Simulation summary

dissociative electron ionisation of an isolated Ti(O)H molecule into TiH⁺, atomic oxygen and 2 outgoing electrons by B2GP-PLYP-D3(BJ)//ωB97X-D3(BJ) (remark: not checked against measurements) => thermochemical threshold energy at 0 K 13.70 eV
thermal ALD of TiSi2 on Si-terminated C54-TiSi2(111) from TiF4, then SiH4, then H2, doses: 10 Pa for 2 s then 100 Pa for 10 s then 100 Pa for 10 s, with 5 s purges by a mean-field microkinetic model on RPBE//rev-vdW-DF2 (worse than guessing on published processes) (remark: this model missed its lab check; some by-products' volatility is assumed; saturation is unsure, as dense layers rebuild the surface; no growth of TiSi2; that may be false, as this functional puts deposition too far uphill) => net Si growth per cycle (400 °C) 0.00 atoms/nm², net Ti growth per cycle (400 °C) 0.00 atoms/nm²
non-crystalline In–Ga–Zn oxide with [In]:[Ga]:[Zn] = 2:3:1, O atom (bonded to 3 In at 2.05 to 2.16 Å), defect-free, quenched sample 2 by r2SCAN with semicore states (remark: such values missed their lab check; a learned potential made the glass) => quadrupole coupling C_Q of ¹⁷O 5.84 MHz
non-crystalline In–Ga–Zn oxide with [In]:[Ga]:[Zn] = 5:1:3, O atom (bonded to 2 Ga and 1 Zn; 3.88 Å from the defect) at interstitial H (charge +1; as a hydroxyl; nearest metals Zn at 2.4 Å, In at 2.6 Å, Ga at 2.6 Å, In at 2.8 Å and In at 3.1 Å) by LAK on r2SCAN geometries (remark: such values missed their lab check; a learned potential made the glass) => quadrupole coupling C_Q of ¹⁷O 4.16 MHz
elementary step AlH<sub>2</sub>I* + * → AlH<sub>2</sub>* + I* on Mo(110) by harmonic transition-state theory on RPBE//rev-vdW-DF2 (remark: a bond is so stretched that an adsorbate may be little more than its pieces) => log10 of the forward rate constant in s⁻¹ (200 °C) 11.8, log10 of the forward rate constant in s⁻¹ (300 °C) 11.9, log10 of the forward rate constant in s⁻¹ (400 °C) 11.9
slab model of the orthorhombic Pca21 ZrO<sub>2</sub> (111) surface (free-standing, 8 cation layers), polar axis c, with 4 H2O taken up on each face and 1 × (H⁺ taken off on the positive face and H⁺ added on the negative face) per 46 Å² cell by one-shot HSE06 on r2SCAN+rVV10 orbitals and geometries (remark: not checked against measurements; some molecules are loosely bound and turn easily; sensitive to the arrangement of H) => change in ionisation energy from the bare film (from the bulk band edge, mean of both faces) -1.59 eV
the reaction Ru(acac)2(CO)2(g) + 3 N2H4(g) → Ru(s) + 6 HCN(g) + 6 CO(g) + 10 H2(g), acac: acetylacetonate by ωB97M-V with measured sublimation enthalpies (remark: this method missed its lab check) => reaction enthalpy at 298 K 10.48 eV
amorphous In-Ga-Zn oxide (In:Ga:Zn = 10:1:1), O atom (bonded to 4 In; 3.39 Å from the defect) at interstitial H (charge -1; as a hydroxyl; nearest metals In at 2.6 Å, In at 2.7 Å, In at 2.7 Å, In at 2.8 Å and In at 2.9 Å) by LAK on r2SCAN geometries (remark: such values missed their lab check; a learned potential made the glass; it may ionize in a larger cell; metals trap two of the electrons, and in HSE06 such forms are almost never as stable as charge +1) => quadrupole coupling C_Q of ¹⁷O 2.76 MHz
second transition state in the aqueous oxidation of the Si-Si bond of SiH3-SiH3 (a cluster model of silicon) by HO2⁻, 3 further explicit waters, etchant at 1 mol/L, multistep oxidation; at this point: Si-O forms, Si-Si breaks and O-O breaks by B3LYP-D4/C-PCM => Si-Si distance (bond to the leaving group) 2.491 Å, magnitude of the imaginary frequency 383 cm-1, Si-O distance (forming bond) 2.613 Å, angle between the forming bond and the bond to the leaving group 40 degrees
oxygen vacancy in amorphous indium–zinc oxide (In:Zn atomic ratio 1:2), mean over samples by DFT (r2SCAN) (remark: a learned potential made the glass; not checked against measurements; the RPA puts such levels lower in energy; some of its traps are shallow in r2SCAN, and may ionise in a larger cell) => transition level below conduction band (+2/0, between each charge's most stable site) -0.63 eV
bare TiN(100), surface Ti atom (bonded to 5 N, and to N of the adsorbate; 0.1 Å below the adsorbate-free surface's top heavy atom; one of 2 alike) beside the adsorbed product of the step Hf(NMe2)4 → Hf(NMe2)3* + NMe2*, coverage 0.86 per nm² by r2SCAN+rVV10 (remark: the program warned about the relaxation's electronic state; the product may have lower forms) => shortest bond length Ti-N 2.03 Å, longest bond length Ti-N 2.22 Å, bond length Ti-N (to the adsorbate) 2.36 Å
zinc-blende-type Al<sub>0.75</sub>Sc<sub>0.25</sub>N alloyed with Ti, with cation-site fractions of 18.8% Ti and 6.25% compensating vacancies, stress-free, one quasi-random Al24Sc12Ti9N48 cell by DFT-PBEsol (remark: not checked against measurements) => lattice constant a 4.533 Å
SiGe (F-43m) with N on 6.25% of the Si sites (1.5×10²¹ cm⁻³), ordered alloy, periodic array of neutral dopants, at the undoped r2SCAN lattice, no spin-orbit coupling by LAK on r2SCAN geometries (remark: not checked against measurements; one dopant per cell can't show mixed charge states) => number of free carriers per dopant in the host's bands 0.00
wurtzite AlN, S<sub>N</sub>, charge +1, atom: Al with 3 N at 1.85 Å and 1 S at 2.26 Å, 2.3 Å from the defect by r2SCAN ΔSCF (remark: such values missed their lab check, which had only other elements) => core-level Al 2p binding-energy shift (relative to the perfect crystal) 0.71 eV, initial-state part of the Al 2p shift (relative to the perfect crystal) 0.80 eV, final-state (screening) part of the Al 2p shift (relative to the perfect crystal) -0.09 eV
Si substituting for Co at the coincidence interface of Si-terminated CoSi2(111) with N-terminated WC-type TaN(0001), substituting on the most compressed Co site, one antisite atom per 0.86 nm², matched at 7:12 surface cells, rotated by 10.9°, TaN strained by -2.2% and -2.2% by DFT (r2SCAN) (remark: not checked against measurements; an idealized interface, with no sites tried inside the TaN; a lower structure may exist; the clean interface may be only metastable) => segregation energy from a substitutional site in bulk CoSi2 (negative if bound) 0.09 eV
step CpTiCl3 + AlCl3 -> CpTiCl2 + AlCl4 (all species adsorbed) on Al-terminated gamma-TiAl(110) by RPBE//rev-vdW-DF2 (remark: may include the slab's own magnetism; DFT didn't follow the whole path; further bonds break past the saddle) => activation barrier from the separately adsorbed reactants 0.96 eV